Calculated properties

When the reaction GaCl(g) + NH2* → NH(GaHCl)* (insertion in a surface bond) at a surface Al atom on otherwise H-covered AlN(0001) (H on three top atoms in four, a neighbouring Al bears H, 1.00 nm² cell) is calculated with ωB97M-V//r2SCAN+rVV10 (remark: not checked against measurements; a lower path may exist; the surface rearranged as it relaxed), the transition-state energy relative to the adsorbed state is 2.84 eV and the relative energy of the transition state (zero = separated reactants) is 0.67 eV. When the reaction NH2* → NH* + H* (decomposition of an adsorbed fragment; the group's H moves to a surface N atom that is three or more bonds from its site, and its N atom bonds to a surface In atom that is two bonds from its site) at two bonded surface atoms (In-NH2 and N-H) on otherwise clean InN(11-20) (1.40 nm² cell) is calculated with r2SCAN+rVV10 (remark: this method missed its lab check on barriers), the barrier height is 1.01 eV and the activation energy for the back reaction is 0.24 eV. When the reaction Ge2H6(g) → Ge2H5* + H* (dissociative adsorption) at neighbouring atoms of two dimers in one row (bare Ge and bare Ge) on clean (001) surface of silicon with 2×1 periodicity (2.36 nm² cell) is calculated with HSE06-D3(BJ)//r2SCAN+rVV10 (remark: r2SCAN+rVV10 missed its lab check on barriers), the transition-state energy relative to the adsorbed state is 0.49 eV. We ran HSE06-D3(BJ)//r2SCAN+rVV10 with a CCSD(T) cluster correction on the etch step (*Si)2(*SiBr)SiBr + H2O(g) → (*Si)2(*SiBr)Si(OH) + HBr(g) (H2O replacing Br) on (100) silicon with a 2×1 dimer reconstruction and every dimer atom singly Br-terminated (1.18 nm² cell) (remark: r2SCAN+rVV10 missed its lab check on barriers; a higher saddle may lie on the way; the saddle covers only a later part of the step; the saddle may be that of another motion) and found that its intrinsic activation barrier (referenced to the adsorbed reactants) is 0.85 eV, its transition state energy ETS referenced to the free reactants is 0.62 eV and its effective activation energy Ea,eff (largest rise from any state to any subsequent state, desorption included) is 0.85 eV. We ran ωB97M-V//r2SCAN+rVV10 on the reaction O-H* + SnBr4 → O-SnBr3* + HBr (first ligand exchange) on hydroxylated bixbyite In₂O₃(111) surface with a bridging OH density of 3.4 nm⁻² (1.78 nm² cell) (remark: r2SCAN+rVV10 missed its lab check on barriers; a lower path may exist; the saddle may be that of another motion) and found that its forward barrier from an intermediate state is 1.94 eV, its relative energy of the transition state (zero = separated reactants) is -0.45 eV, its ΔE‡_rev (referenced to an intermediate) is 1.08 eV and its Ea,overall incl. desorption (largest energy increase from any state to a later one) is 2.34 eV. We ran rev-vdW-DF2 on r2SCAN+rVV10 geometries on the reaction Si-O + CH3OH → Si-OCH3 + H-O of one molecule with one Si-O bond in amorphous SiO2 with one OH group to six Si (modelled as Si36O75H6) (at the bond with the lowest transition state found) (remark: barely checked against measurements; the glass is a bond-switching model; probably about 0.2 eV too low, to judge by coupled cluster on molecules) and found that its activation energy relative to the molecule's lowest-energy state next to the bond is 0.73 eV. We ran RPBE//r2SCAN+rVV10 on the etch step Br2(g) → Br (held as an anion, near the surface but with no covalent bond to it) + Br (on the site's own Ge and its neighbour Ge), with the surface's Ge-Ge (the named bond) parted (the first reaction of Br2 near the Ge-Ge chain bond of (*Ge)(*GeH)2GeBr) on Ge(110) with every top Ge atom bearing a single H (1.36 nm² cell) (remark: r2SCAN+rVV10 missed its lab check on barriers; a lower path may exist; another bond may react more easily) and found that its ΔE‡ relative to the adsorbed state is 0.95 eV, its apparent activation barrier relative to the separated reactants is 0.92 eV, its energy barrier for the back reaction is -0.10 eV and its overall barrier height, max(Ej − Ei) for state j after state i is 1.06 eV. When the etch step (*O)3Si(OH) + H2O(g) → (*O)2Si(OH)2 + *OH (H2O breaking the Si-O back bond, with a neighbouring group of the surface as the proton's relay) on α-quartz SiO₂(101̄0) with a vicinal silanol density of 7.6 nm⁻² (1.31 nm² cell) is calculated with r2SCAN+rVV10 (remark: this method missed its lab check on barriers), the intrinsic activation barrier (referenced to the adsorbed reactants) is 2.46 eV, the transition state energy ETS referenced to the free reactants is 1.80 eV and the energy barrier for the reverse reaction is 0.50 eV. When the etch step (*N)3Si(NH2) + HF(g) → (*N)2SiF(NH2) + *NH (HF breaking the Si-N back bond, with a neighbouring group of the surface as the proton's relay) on amorphous Si3N4 with 4.3 NH2 and 4.3 NH per nm² (at the Si that starts bonded to N at 1.72, N at 1.75, N at 1.77 and N at 1.77 Å, whose 1.77 Å bond breaks, 1.16 nm² cell) is calculated with RPBE//r2SCAN+rVV10 (remark: r2SCAN+rVV10 missed its lab check on barriers; a barrierless path may exist; a higher saddle may lie on the way; its edge-sharing tetrahedra may be unusually reactive; one patch of a glass that a learned potential made; one site of one small amorphous model; the saddle covers only a later part of the step; the surface is metastable, as it has a lower form), the intrinsic activation barrier (referenced to the adsorbed reactants) is 2.26 eV and the transition state energy ETS referenced to the free reactants is 1.62 eV. When the ligand transfer Cl* + Al(CH3)3 → CH3* + AlCl(CH3)2, which hands CH3 to a top La atom (originally bonded to 8 Cl) on LaCl₃(101̄0) slab (1.96 nm² cell) is calculated with HSE06-D3(BJ)//r2SCAN+rVV10 (remark: r2SCAN+rVV10 missed its lab check on barriers; a lower path may exist), the ΔE‡ relative to the adsorbed state is 1.41 eV, the apparent activation barrier relative to the separated reactants is 0.38 eV, the activation energy of the reverse reaction, measured from the adsorbed products is 0.08 eV and the Ea,overall (largest rise from any state to a later one, incl. desorption) is 2.08 eV. When the reaction Sb(CH3)3(g) → Sb(CH3)2* + CH3* (dissociative adsorption; Sb(CH3)2 goes to the As atom and CH3 to the Al atom) at two bonded surface atoms (bare Al and bare As) on clean AlAs(110) slab (1.36 nm² cell) is calculated with HSE06-D3(BJ)//r2SCAN+rVV10 (remark: r2SCAN+rVV10 missed its lab check on barriers; a higher saddle may lie on the way), the transition-state energy above the adsorbed reactants is 1.69 eV, the transition state energy ETS referenced to the non-interacting reactants is 0.15 eV and the backward energy barrier is 2.15 eV. We ran r2SCAN+rVV10 on the reaction Sr-O + NH3 → Sr-NH2 + H-O of one molecule with one Sr-O bond in amorphous SrTiO3 (at one 2.41 Å bond picked for a low transition state, with the attacked Sr bonded to 7 O, and the leaving O to 2 Ti and 1 Sr at angles of 106° and 159° to the bond) (remark: barely checked against measurements; a learned potential made the glass; other bonds change too; probably about 0.2 eV too low, to judge by coupled cluster on molecules; the search is unsure in glasses with a metal; includes the molecule's move from another atom, where it may react more easily; the attacked bond doesn't fully break) and found that its activation energy relative to the molecule's lowest-energy state next to the bond is 0.76 eV. We ran r2SCAN on r2SCAN+rVV10 geometries on the reaction Mg-O + H2 → Mg-H + H-O of one molecule with one Mg-O bond in MgSiO₃ in non-crystalline form (at one 2.02 Å bond picked for a low product, with the attacked Mg bonded to 5 O, and the leaving O to 1 Si and 2 Mg at angles of 91° and 137° to the bond) (remark: barely checked against measurements; a learned potential made the glass; other bonds change too; probably about 0.2 eV too low, to judge by coupled cluster on molecules; the search is unsure in glasses with a metal) and found that its activation energy relative to the molecule's lowest-energy state next to the bond is 2.25 eV. We ran r2SCAN+rVV10 on the reaction Zn-O + H2 → Zn-H + H-O of one molecule with one Zn-O bond in ZnSnO₃ in non-crystalline form (at one 1.99 Å bond picked as typical, with the attacked Zn bonded to 4 O, and the leaving O to 4 Zn at angles of 90°, 109° and 113° to the bond) (remark: barely checked against measurements; a learned potential made the glass; other bonds change too; probably about 0.2 eV too low, to judge by coupled cluster on molecules; the search is unsure in glasses with a metal; reducing the cations instead may be far more favourable; includes the molecule's move from another atom, where it may react more easily; a higher saddle may lie on the way) and found that its activation energy relative to the molecule's lowest-energy state next to the bond is 0.54 eV. We ran RPBE//r2SCAN+rVV10 on the etch step *Zr + *OH + HF(g) + H2O(g) → *Zr-F + H2O(g) + H2O(g) (HF turning OH into H2O, with H2O as the proton's relay) on hydroxylated (001) surface of monoclinic ZrO₂, with bridging OH at 7.5 nm⁻² (1.07 nm² cell) (remark: not checked against measurements; the barrier may be largely the molecule's release from another site) and found that its intrinsic activation barrier (referenced to the adsorbed reactants) is 0.41 eV, its transition state energy ETS referenced to the free reactants is -0.10 eV and its activation energy of the reverse reaction starting from the adsorbed products is 0.25 eV. We ran rev-vdW-DF2//r2SCAN+rVV10 on the etch step *NbCl3 + *Cl → NbCl4(g) (the Nb is an adatom, and takes Cl from the terrace) on Cl-covered Nb(110) (3.3 Cl atoms per nm² on the terrace) (1.23 nm² cell) (remark: not checked against measurements; a higher saddle may lie on the way; the saddle may be that of another motion) and found that its activation energy barrier is 0.39 eV and its activation energy of the reverse reaction, measured from the adsorbed products is 0.22 eV. When the reaction SiF4(g) → SiF3* + F* (dissociative adsorption; SiF3 goes to the Si atom and F to the C atom) at an atom of a step's edge and the lower terrace's nearest (bare Si and bare C) on stepped 4H-SiC(0001̄) surface with bilayer steps, H-terminated except at the reaction site (2.62 nm² cell) is calculated with HSE06-D3(BJ)//r2SCAN+rVV10 (remark: r2SCAN+rVV10 missed its lab check on barriers; a barrierless path may exist; a lower path may exist), the transition-state energy relative to the adsorbed state is 1.11 eV, the relative energy of the transition state (zero = separated reactants) is 0.74 eV, the activation energy for the back reaction is 1.59 eV and the overall kinetic barrier (largest cumulative energy climb between any state and a later one) is 1.11 eV. When the reaction SiH2Cl2(g) + H* → SiHCl2* + H2(g) (exchange with a surface group; the two bonds swap partners) at a surface Sn atom next to Ge on Ge(001) surface with a 2×1 surface unit cell and H termination (2.56 nm² cell) is calculated with r2SCAN+rVV10 (remark: not checked against measurements; a lower path may exist), the transition-state energy relative to the adsorbed state is 2.07 eV, the relative energy of the transition state (zero = separated reactants) is 1.80 eV, the reverse reaction barrier relative to the adsorbed product state is 2.29 eV and the Ea,overall incl. desorption (largest energy increase from any state to a later one) is 2.07 eV. We ran PBE0-D3(BJ) on r2SCAN+rVV10 geometries on the reaction Si-N + CH3OH → Si-OCH3 + H-N of one molecule with one Si-N bond in amorphous Si₄₀O₄₀N₁₈C₁₀H₁₄ cell representing SiOCN with 11 at.% H (at the bond with the lowest transition state found) (remark: barely checked against measurements; the glass is a bond-switching model; probably about 0.2 eV too low, to judge by coupled cluster on molecules; the attacked bond doesn't fully break) and found that its activation energy relative to the molecule's lowest-energy state next to the bond is 0.90 eV. We ran ωB97M-V//r2SCAN+rVV10 on the ligand transfer F* + SiCl2(CH3)2 → Cl* + SiFCl(CH3)2, which hands Cl to the added Ga atom (originally bonded to 6 F) on GaF₃(011̄2) with a single GaF₃ unit added (2.01 nm² cell) (remark: r2SCAN+rVV10 missed its lab check on barriers; a bond has opened before the start, over an unknown barrier; a higher saddle may lie on the way; the barrier may be largely the molecule's release from another site) and found that its ΔE‡ relative to the adsorbed state is 1.22 eV, its apparent activation barrier relative to the separated reactants is 0.19 eV and its activation energy of the reverse reaction, measured from the adsorbed products is 0.60 eV. When the etch step (*N)(*O)2Si(OH) + H2O(g) + H2O(g) → (*N)(*O)Si(OH)2 + *OH + H2O(g) (H2O breaking the Si-O back bond, with a second H2O as the proton's relay) on amorphous Si₂N₂O surface with 1.7 NH₂/nm², 3.4 OH/nm² and 3.4 NH/nm² (at the Si that starts bonded to O at 1.62, O at 1.63, O at 1.63 and N at 1.71 Å, whose 1.63 Å bond breaks, 1.18 nm² cell) is calculated with HSE06-D3(BJ)//r2SCAN+rVV10 (remark: r2SCAN+rVV10 missed its lab check on barriers; its edge-sharing tetrahedra may be unusually reactive; one patch of a glass that a learned potential made; one site of one small amorphous model; the surface is metastable, as it has a lower form), the intrinsic activation barrier (referenced to the adsorbed reactants) is 1.17 eV, the transition state energy ETS referenced to the free reactants is -0.31 eV and the activation energy of the reverse reaction starting from the adsorbed products is 0.56 eV. We ran rev-vdW-DF2//r2SCAN+rVV10 on the etch step *Ga + *OH + HCl(g) → *Ga-Cl + H2O(g) (HCl turning OH into H2O; once the site has reacted with 1 HCl) on bare β-Ga2O3(010) (1.37 nm² cell) (remark: not checked against measurements; a barrierless path may exist; the surface is metastable, as it has a lower form) and found that its intrinsic activation barrier (referenced to the adsorbed reactants) is 0.16 eV, its transition state energy ETS referenced to the free reactants is -0.11 eV and its activation energy of the reverse reaction starting from the adsorbed products is 1.10 eV. We ran ωB97M-V//r2SCAN+rVV10 on the reaction AlMe2* → AlMe* + Me* (further dissociation; following AlMe3 → AlMe2* + Me*; the grafted Al is bonded to three O of the surface) on bare (0001) surface of α-Al₂O₃ (1.37 nm² cell) (remark: not checked against measurements) and found that its barrier height is -0.03 eV and its overall kinetic barrier (largest cumulative energy climb between any state and a later one) is 0.00 eV. When the reaction NH2N(CH3)2(g) → NH2* + N(CH3)2* (dissociative adsorption; NH2 goes to the N atom and N(CH3)2 to the Ga atom) at two top atoms that face each other across a trough (bare Ga and bare N) on adsorbate-free GaN(101̄0) (1.32 nm² cell) is calculated with ωB97M-V//r2SCAN+rVV10 (remark: r2SCAN+rVV10 missed its lab check on barriers), the transition-state energy relative to the adsorbed state is 3.15 eV, the relative energy of the transition state (zero = separated reactants) is 0.81 eV and the activation energy for the back reaction is 2.47 eV.